Calculated properties

With DFT (PBEsol), we obtain for B2 LuIr (Pm-3m) (+1% biaxial strain in the (001) plane, other dimensions held) a strain energy of 3.580 meV atom⁻¹ and a mean biaxial stress (tension positive) of 3.526 GPa. With PBE+D3(BJ), we obtain for Al4Se3S (P3m1) a hole effective mass m_h* harmonically averaged over directions of 0.463 m_e, a G_Hill of 19.06 GPa, a Young's modulus E in the Hill approximation of 47.56 GPa, an elastic modulus C11 of 97.52 GPa and an elastic modulus C12 of 26.31 GPa. Calculations on Li5AlN2Te (P4/mmm) with rSCAN yield an electron effective mass m* of 0.27 m_e. With DFT (PBE), we obtain for Hf2Zr3N5 (I4/mmm) (on the lattice of Hf2Ti3N5) an electronic DOS in a window of about ±0.2 eV centered on the Fermi energy of 0.277 states/eV per atom.